Computed values

Formula; Space group; System; Functional; Result
NaMnF3; Pm-3m; -; PBE+U; maximum local spin moment 4.683 Bohr magnetons
NiNbS4; P-6m2; +2.4% biaxial strain in the (0001) plane; PBE+D3(BJ); "lattice constant a 3.449 Å; unit-cell parameter c 10.71 Å; calculated density 4.210 g/cm^3; average nearest-neighbor distance ⟨d_NN⟩ 2.345 Å; minimum first-shell distance around Ni 2.263 Å; largest Ni–ligand distance in the first coordination shell 2.263 Å"